First-principles data

splitting of CHCHO* into co-products HCO* and CH* on the (0001) face of ruthenium; harmonic transition-state theory on optB88-vdW//rev-vdW-DF2 (remark: the same calculation in rev-vdW-DF2 missed its lab check on barriers); log₁₀ of the forward rate constant k_f (s⁻¹) at 200 °C: 7.6; log₁₀ of the forward rate constant k_f (s⁻¹) at 300 °C: 8.5; log₁₀ of the forward rate constant k_f (s⁻¹) at 400 °C: 9.1; log10 of the reverse rate coefficient in s⁻¹ per surface site at 300 °C, for unit coverages of the reacting species: 6.8
dissociation of adsorbed BHN(CH3)2 into adsorbed BN(CH3)2 and H on Mo(110); harmonic transition-state theory on r²SCAN+rVV10//rev-vdW-DF2 (remark: the same calculation in rev-vdW-DF2 missed its lab check on barriers); log₁₀ of the forward rate constant k_f (s⁻¹) at 200 °C: 10.7; log₁₀ of the forward rate constant k_f (s⁻¹) at 300 °C: 11.1; log₁₀ of the forward rate constant k_f (s⁻¹) at 400 °C: 11.5; log10 of the reverse rate coefficient in s⁻¹ per surface site at 300 °C, for unit coverages of the reacting species: 9.8
HCN* → CH* + N* on Rh(111) precovered with 2.0 CN/nm², slab area 1.01 × 10⁻¹⁴ cm² per cell; harmonic transition-state theory on rev-vdW-DF2 (remark: this method missed its lab check on clean surfaces' barriers); log₁₀ of the forward rate constant k_f (s⁻¹) at 200 °C: 4.2; log₁₀ of the forward rate constant k_f (s⁻¹) at 300 °C: 5.7; log₁₀ of the forward rate constant k_f (s⁻¹) at 400 °C: 6.8; log10 of the reverse rate coefficient in s⁻¹ per surface site at 300 °C, for unit coverages of the reacting species: -0.3
cyclopentadienyl formation on Ir(111) via cyclo[CH(O)CHCHCHCH]* → C5H5* + O*; harmonic transition-state theory on RPBE//rev-vdW-DF2; log₁₀ of the forward rate constant k_f (s⁻¹) at 200 °C: 1.2; log₁₀ of the forward rate constant k_f (s⁻¹) at 300 °C: 3.3; log₁₀ of the forward rate constant k_f (s⁻¹) at 400 °C: 4.8; log10 of the reverse rate coefficient in s⁻¹ per surface site at 300 °C, for unit coverages of the reacting species: -0.6